an optimally tuned hybrid (PBE-based, with a spin-orbit correction) predicts that As1 Cu1 K2 (space group Cmcm, #63) has a calculated Eg^dir − Eg (optimally tuned hybrid) of 0.15 eV.

an optimally tuned hybrid (PBE-based, with a spin-orbit correction) gives Al4Sb2Te2Se (space group Cc) a calculated Eg^dir − Eg (optimally tuned hybrid) of 0.11 eV.

an optimally tuned hybrid (PBE-based, with a spin-orbit correction) gives Zn2InAsTe2 (space group P3m1) a calculated Eg^dir − Eg (optimally tuned hybrid) of 0.00 eV.

an optimally tuned hybrid (PBE-based, with a spin-orbit correction) gives beta-selenious anhydride a calculated Eg^dir − Eg (optimally tuned hybrid) of 0.25 eV.

an optimally tuned hybrid (PBE-based, with a spin-orbit correction) gives F4 S3 Zn5 (space group C222₁, #20) a calculated Eg^dir − Eg (optimally tuned hybrid) of 0.00 eV.

an optimally tuned hybrid (PBE-based, with a spin-orbit correction) predicts that Al3 Ga1 Li4 Se4 Te4 (space group P1, #1) has a calculated Eg^dir − Eg (optimally tuned hybrid) of 0.27 eV.

an optimally tuned hybrid (PBE-based, with a spin-orbit correction) predicts that Al4 S3 Se1 (space group P6₃/mmc, #194) has a calculated Eg^dir − Eg (optimally tuned hybrid) of 0.00 eV.

an optimally tuned hybrid (PBE-based, with a spin-orbit correction) predicts that As8 S5 Se1 (space group P1, #1) has a calculated Eg^dir − Eg (optimally tuned hybrid) of 0.16 eV.

an optimally tuned hybrid (PBE-based) predicts that B1 Be2 Li1 O4 (space group I4̄2m, #121) has a calculated Eg^dir − Eg (optimally tuned hybrid) of 0.05 eV, a SR exact-exchange weight from optimal tuning of 36.1 % and a Wannier spread Ω of the orbital used for tuning of 0.78 Å².

an optimally tuned hybrid (PBE-based) gives H3 Li1 O5 S1 (space group Pna2₁, #33) a calculated Eg^dir − Eg (optimally tuned hybrid) of 0.00 eV, a SR exact-exchange weight from optimal tuning of 43.9 % and a Wannier spread Ω of the orbital used for tuning of 2.90 Å².

an optimally tuned hybrid (PBE-based, with a spin-orbit correction) gives CaHgO2 (space group R-3m) a calculated Eg^dir − Eg (optimally tuned hybrid) of 0.45 eV.

an optimally tuned hybrid (PBE-based, with a spin-orbit correction) predicts that β-tricadmium tellurate has a calculated Eg^dir − Eg (optimally tuned hybrid) of 0.03 eV.

an optimally tuned hybrid (PBE-based, with a spin-orbit correction) gives Li2 Mg3 O6 Zr1 (space group C2/m, #12) a calculated Eg^dir − Eg (optimally tuned hybrid) of 0.06 eV.

an optimally tuned hybrid (PBE-based, with a spin-orbit correction) predicts that monoclinic lanthanum orthotantalate has a calculated Eg^dir − Eg (optimally tuned hybrid) of 0.11 eV.

an optimally tuned hybrid (PBE-based, with a spin-orbit correction) predicts that CdInBr3 (space group Pnma) has a calculated Eg^dir − Eg (optimally tuned hybrid) of 0.34 eV.

an optimally tuned hybrid (PBE-based, with a spin-orbit correction) gives Cs6RbSiAs7S15 (space group P1) a calculated Eg^dir − Eg (optimally tuned hybrid) of 0.05 eV.